Simulation summary

Task: estimate the PBEsol on HSE06 geometries result for Ag at the Si position in beta-SiC (3C polytype, charge -2, spin 1/2, about C3v symmetry, nucleus: C with 3 Si at 1.83 to 1.84 Å and 1 Ag at 2.16 Å, with the most spin) (remark: a mean over unlike nuclei or directions).
Answer: ¹³C Fermi contact term a 27.6 MHz, b(¹³C) (where A∥ = a + 2b) 30.0 MHz and net unpaired spin inside the atomic Voronoi polyhedron 0.318 electrons

Q: What does HSE06 give for N at a substitutional site next to N at a substitutional site in C (Fd3̄m, No. 227) (charge +1, spin 1/2, about D3d symmetry, nucleus: C with 4 C at 1.53 to 1.55 Å, 2.51 Å from the atom with the most spin, mean of 12 alike)?
A: The ¹³C Fermi contact term a is 4.25 MHz, the b(¹³C) (where A∥ = a + 2b) is 0.88 MHz, the net unpaired spin inside the atomic Voronoi polyhedron is 0.003 electrons, the site-projected net spin of s character (PAW sphere) is 0.001 electrons and the p-orbital spin population in the atom's PAW sphere is 0.002 electrons.